Calculated properties

alpha-cristobalite SiO2 (101) surface, single silanol coverage 4.9 /nm², reaction O-SiMe3* + H2O2 → O-SiMe2(OMe)* + H2O (oxidant's insertion; following O-H* + SiMe3(NMe2) → O-SiMe3* + HNMe2; the grafted Si is bonded to one O of the surface), surface cell area 1.63 nm²; r²SCAN+rVV10; ZPE contribution to the surface reaction barrier Ea, referenced to the adsorbed reactant: -0.04 eV; ZPE(TS) − ZPE(separated reactants): 0.04 eV; zero-point correction to E_ads before reaction: 0.08 eV; zero-point correction to ΔE_rxn, from the separated reactants to the separated products: 0.03 eV
Cl-covered Si(001)-2×1, strained by +1.5% in its plane, reaction GeH4(g) + Cl* → H* + GeH3Cl(g) (exchange with a surface group; the two bonds swap partners) at a surface Si atom, 2.44 nm² cell; r²SCAN+rVV10; ZPE contribution to the surface reaction barrier Ea, referenced to the adsorbed reactant: -0.01 eV; ZPE(TS) − ZPE(separated reactants): 0.02 eV; zero-point correction to E_ads before reaction: 0.02 eV; zero-point correction to ΔE_rxn, from the separated reactants to the separated products: 0.03 eV